Computed values

| Crystal | Space group | System | Functional | Remark | Result |
|---|---|---|---|---|---|
| CuAlCr2Se6 | R3 | - | DFT (PBE) | - | near-Fermi-level density of states (DOS, window half-width ≈ 0.2 eV) 0.549 states/eV per atom; spin polarisation near the Fermi level 51.14 %; maximum atom-resolved spin moment 2.676 Bohr magnetons |
| monoclinic Sn2Ge2SSe3 | Pm, no. 6 | ε_[100] = -1.2%, uniaxial | rev-vdW-DF2 | - | atomic volume 25 Å^3/atom |
| orthorhombic NbW6 | Fmmm, no. 69 | ε_[001] = +1%, uniaxial | PET-OMat-S (machine-learned potential) | - | strain energy Es 1.502 meV/atom; σ (uniaxial, tension positive) 2.988 GPa |
| WMoTe4 | - | two-dimensional crystal | DFT (r2SCAN) | - | CBM effective mass 0.39 m_e |
| Ti3V2CN4 | R-3m | +2.4% uniaxial strain along [11-20] | DFT (LDA) | - | atomic volume 9 Å^3/atom |
| hexagonal TaNbS4 | P-6m2, no. 187 | +0.8% isotropic strain within the (0001) plane | TPSS | - | computed band-gap energy 0.0 eV |
| rhombohedral CsBiF4 | R-3m, no. 166 | [0001], [1-100] shear strain component = +0.75% | DFT (r2SCAN) | - | nearest-neighbor distance averaged over all atoms 2.428 Å; smallest first-neighbour distance of cesium 2.932 Å; largest Cs–ligand distance in the first coordination shell 2.946 Å |
| monoclinic Ge3Si3N8 | Pm, no. 6 | -0.75% isotropic strain within the (100) plane | DFT (PBEsol) | - | a 7.847 Å; b 2.973 Å; unit-cell edge length c 7.773 Å; ρ_calc 4.348 g/cm³; nearest-neighbor distance averaged over all atoms 1.759 Å; smallest first-neighbour distance of germanium 1.802 Å |
| orthorhombic Fe4Co3Pt | Cmmm, no. 65 | - | LAK | - | net magnetic moment μ 2.3 Bohr magnetons per atom |
| tetragonal Pd3As | I-4, no. 82 | +1% isotropic strain within the (001) plane | DFT (PBE) | - | near-Fermi-level density of states (DOS, window half-width ≈ 0.4 eV) 0.437 states/eV per atom |
| tetragonal Sr2HfTiO6 | P4mm, no. 99 | - | DFT (PBE) | doubtful | hole effective mass (harmonic mean over directions) 1.454 m_e |
| hexagonal Co2RhNiP2 | P-62m, no. 189 | - | SevenNet-l3i5 (machine-learned potential) | - | wavenumber of the lowest-lying optical phonon at the Brillouin zone centre (negative if imaginary) -92.44 cm-1 |
| beta-SiBr4 | - | +1.5% isotropic strain within the (100) plane | HSE06@PBE | - | computed lowest direct band-gap energy E_dir 5.435 eV |
| tetragonal Ta3W2C5 | I4/mmm, no. 139 | - | PET-OMAD-S (machine-learned potential) | - | atomic volume 11 Å^3/atom |
| rhombohedral TiSi | R-3m, no. 166 | - | DFT (PBE) | - | near-Fermi-level density of states (DOS, window half-width ≈ 0.2 eV) 0.835 states/eV per atom; ⟨vF⟩ 3.950 10⁵ m/s |
| tetragonal Cs2RbVF7 | P4/mbm, no. 127 | - | PBE+U | - | heat of formation -3.1 eV/atom |
| monoclinic InAl2AsSb2 | Cm, no. 8 | - | MACE-MPA-0 (machine-learned potential) | - | shear modulus (VRH average) 22.63 GPa; Young's modulus (Voigt–Reuss–Hill average) 58.98 GPa; Poisson's ratio from the Hill-averaged bulk and shear moduli 0.303; Vickers hardness HV from an empirical formula 3.417 GPa; longitudinal acoustic velocity (polycrystalline average) 4.175 km s⁻¹; aggregate shear-wave velocity VS 2.219 km s⁻¹ |
| rhombohedral MgZnSe2 | R3m, no. 160 | - | DFT (PBEsol) | - | atomic volume 24 Å^3/atom |
| trigonal SnHfSi2O8 | P3m1, no. 156 | lattice fixed to that of SnGeSi2O8 | DFT (PBEsol) | - | computed lowest direct band-gap energy E_dir 3.598 eV |
| trigonal InPO4 | P3_121, no. 152 | - | DFT (PBEsol) | - | shear modulus (VRH average) 10.25 GPa; Young's modulus (Voigt–Reuss–Hill average) 26.03 GPa; elastic stiffness constant C11 26.82 GPa; elastic stiffness constant C12 12.79 GPa; elastic stiffness constant C13 8.72 GPa |
| Ti2Pt2GeSi | Pmn21 | +0.5% uniaxial strain along [010] | DFT (PBEsol) | - | atomic volume 15 Å^3/atom |
| RuCoSi4 | R-3m | at 1.5 GPa | DFT (r2SCAN) | - | near-Fermi-level density of states (DOS, window half-width ≈ 0.2 eV) 0.282 states/eV per atom |
| rhombohedral LaBi2AlO6 | R3, no. 146 | at p = 7.5 GPa | HSE06@PBE | - | computed band-gap energy 3.9 eV |
| InAl5N5Sb | P3m1 | - | DFT (LDA) | - | near-Fermi-level density of states (DOS, window half-width ≈ 0.4 eV) 0.130 states/eV per atom |